Computed values

With DFT-r2SCAN, we obtain for BiBa2RbO5 (Immm) a number of 4p electrons per rubidium atom in filled states of 6.0, a DOS-weighted average of E − E_VBM over occupied Rb 4p states of -9.66 eV, a number of 5p electrons per barium atom in filled states of 5.9, a DOS-weighted average of E − E_VBM over occupied Ba 5p states of -10.56 eV, a number of 6s electrons per bismuth atom in filled states of 1.0 and a DOS-weighted average of E − E_VBM over occupied Bi 6s states of -8.17 eV. Calculations on Zn2Cu3Ca (Cmcm) with DFT-r2SCAN yield an Im ε_inter at ħω = 0.5 eV of 90, an Im ε_inter at ħω = 0.75 eV of 50, an Im ε_inter at ħω = 1 eV of 43, an Im ε_inter at ħω = 1.25 eV of 37, an Im ε_inter at ħω = 1.5 eV of 26 and an Im ε_inter at ħω = 2 eV of 13. With r²SCAN + SOC, we obtain for TlAcB2O6 (C2/c) a SOC-induced valence-band spin splitting of 0.00 meV, a valence-band spin-splitting coefficient α of 0.00 eV Å, a conduction-band spin splitting of 0.00 meV and a spin-splitting coefficient α for conduction electrons of 0.00 eV Å. Calculations on TlCeMnS3 (Pnma) with DFT-r2SCAN yield a formation energy of -1.5 eV/atom. Calculations on K2Cu2SeS (Amm2) with r²SCAN+rVV10 shifted to the HSE06 gap yield a long-wavelength index of refraction of 2.09, a clamped-ion dielectric permittivity ε(∞) of 4.36, a real refractive index (589 nm) of 2.29, an optical anisotropy Δn in the long-wavelength limit of 0.523, a birefringence at 589 nm of 0.871 and a threshold energy for direct absorption of 1 per micrometer of 2.63 eV. Calculations on SrMgZn (P4/nmm) with DFT-r2SCAN yield a resistivity–mean free path product along the worst axis of 46.9 ×10⁻¹⁶ Ω m². With DFT-r2SCAN, we obtain for Zr3GeO (Cmcm) an unscreened intraband plasma energy of 3.01 eV, a minimum Drude plasma frequency over polarization directions of 2.03 eV, an energy of the lowest-lying plasmon of 17.28 eV, a solar absorptance at zero transmittance of 45 %, a daylight transmittance of a 10 nm film of 24 % and a spectral width of the hyperbolic regime of 0.00 eV. With DFT-r2SCAN, we obtain for Ga3In6Zn (P21/c) a number of 3d electrons per zinc atom in filled states of 9.9, an occupied Zn 3d band center relative to the Fermi level of -7.84 eV, a number of 5s electrons per indium atom in filled states of 1.2, an occupied In 5s band center relative to the Fermi level of -4.91 eV, a number of 5p electrons per indium atom in filled states of 1.8 and an occupied In 5p band center relative to the Fermi level of -3.60 eV.